DFT results

- Er$_2$Pt intermetallic [Pnma]: DFT-r2SCAN PDOS(E$_F$) of erbium 5d orbitals per eV per atom of Er 0.92, PDOS(E$_F$) of platinum 5d orbitals per eV per atom of Pt 0.13
- La$_2$Cu$_4$Al$_5$ intermetallic [Fmmm]: DFT-r2SCAN Drude plasma frequency 3.13 eV, rms electron group velocity at E$_F$ 4.47 ×10⁵ m/s, ρλ 25.1 ×10⁻¹⁶ Ω m², minimum plasma frequency 2.63 eV, maximum plasma energy ħω_p 3.47 eV, ρλ along the most favorable axis 20.1 ×10⁻¹⁶ Ω m²
- C$_{18}$H$_{28}$CoN$_{14}$O$_2$S$_2$ [P$\bar{1}$]: r²SCAN+rVV10 n-type DOS effective mass 7.9 mₑ, effective conduction band density of states (300 K) 5.6e+20 per cm³, E(next same-spin CB) − E(lowest CB) 1.54 eV, absolute energy difference between the majority- and minority-spin conduction band edges 1.54 eV, hole effective mass m$_p$* 18 mₑ, m$_h$* (DOS) 7.4 mₑ
- strontium cobalt platinum oxide Sr$_3$CoPtO$_6$ [C2/c]: r²SCAN+U shifted to the HSE06 gap RI (long-wavelength limit) 2.06, high-frequency relative permittivity 4.25, index of refraction at 589 nm 2.11, optical anisotropy Δn in the long-wavelength limit 0.090, birefringence at 589 nm 0.101, Abbe number (ν$_d$) 29